Q: What does optB88-vdW give for a neutral F vacancy (V_F) in BaAlGeF in P4/nmm (32-atom supercell, referenced to the pure elements) (remark: doubtful: it includes the strain energy of another functional's geometry)?
A: The ΔEf is 6.05 eV.

Q: What does r2SCAN+D3(BJ) give for a neutral S vacancy (V_S) (site 3 of 4) in Sn4S4Se3Te in Pm (24-atom supercell, referenced to the pure elements)?
A: The ΔEf is 1.68 eV.

Task: estimate the rev-vdW-DF2 result for neutral antisite Cu on the Pt sublattice (Cu_Pt) in Pt-Cu-Ga compound Pt2CuGa in I4/mmm (32-atom supercell, referenced to the pure elements) (remark: doubtful: it includes the strain energy of another functional's geometry).
Answer: ΔEf 0.63 eV

Task: estimate the LDA result for neutral antisite Nb on the Hf sublattice (Nb_Hf) (site 1 of 3) in hafnium tantalum niobium carbide (Hf3Ta3NbC7) in P1 (28-atom supercell, referenced to the pure elements) (remark: doubtful: it includes the strain energy of another functional's geometry).
Answer: ΔEf 1.16 eV

Q: What does optB88-vdW give for a neutral Nb vacancy (V_Nb) in Ta-Nb-Ga compound TaNb4Ga3 in C2/c (32-atom supercell, referenced to the pure elements) (remark: doubtful: it includes the strain energy of another functional's geometry)?
A: The ΔEf is 2.61 eV.

Task: estimate the LDA result for a neutral vanadium vacancy (Vac_V) in vanadium molybdenum carbide (VMoC) in P3m1 (27-atom supercell, referenced to the pure elements) (remark: doubtful: it includes the strain energy of another functional's geometry).
Answer: ΔEf 4.67 eV

Task: estimate the LDA result for a neutral Se vacancy (2-fold site) in InGaSe3 in C2/m (30-atom cell, from the pure elements) (remark: doubtful: it includes the strain energy of another functional's geometry).
Answer: ΔEf 2.17 eV

Task: estimate the PBEsol result for a neutral S vacancy (V_S) (site 1 of 4) in Ca2GeS4 in P21 (28-atom supercell, referenced to the pure elements).
Answer: ΔEf 1.82 eV

Task: estimate the r2SCAN+SOC result for a neutral Au vacancy (next to 9 Au and 1 Cu) in SrAu11Cu in P-1 (26-atom cell, from the pure elements) (remark: doubtful: it includes the strain energy of another functional's geometry).
Answer: ΔEf 0.78 eV

Q: What does vdW-DF3-opt2 give for a neutral Te vacancy (next to 1 Cd and 3 Mg) in MgCd3STe3 in R3m (32-atom cell, from the pure elements)?
A: The ΔEf is 2.96 eV.

Q: What does SevenNet-l3i5 (machine-learned potential) give for a neutral O vacancy (next to 2 Bi and 2 Sc) in LaSc2BiO6 in Pmm2 (30-atom cell, from the pure elements)?
A: The ΔEf is 4.30 eV.

Q: What does HSE06 give for a neutral Pd vacancy (V_Pd) (next to 2 Ge and 9 Pd) in palladium germanide (Pd4Ge) in Cmmm (30-atom supercell, Ge-rich conditions) (remark: doubtful: it includes the strain energy of another functional's geometry)?
A: The ΔEf is 0.91 eV.

Task: estimate the r2SCAN result for a neutral Ni-on-Ga antisite in Ni9Ga2As in P4/mmm (48-atom cell, from the pure elements).
Answer: ΔEf 1.57 eV

Task: estimate the PBEsol result for a neutral Te vacancy (V_Te) in a sheet of InGaSTe (36-atom supercell, referenced to the pure elements).
Answer: ΔEf 2.09 eV

Task: estimate the PET-OMat-S (machine-learned potential) result for neutral antisite As on the Al sublattice (As_Al) (next to 2 As and 2 P) in In4Al4P3As5 in Cm (32-atom supercell, referenced to the pure elements).
Answer: ΔEf 2.08 eV

Q: What does PET-OMAD-S (machine-learned potential) give for neutral interstitial Te (Te_i) in La8P3NTe4 in R-3m (32-atom supercell, referenced to the pure elements)?
A: The ΔEf is -1.06 eV.